Computed values

an O vacancy with added N near the interface of amorphous Al2O3 on amorphous InGa3Zn2O8, 0.7 Å into the amorphous Al2O3 from interface 1 | TASK (remark: one site in one model; a metastable level in HSE06; includes a wider rearrangement of the stack; an unsure charge correction; its depth differs with its charge; the same calculation in HSE06 missed its lab check) | E(+4/+3) − EV, with EV of amorphous InGa3Zn2O8 1.24 eV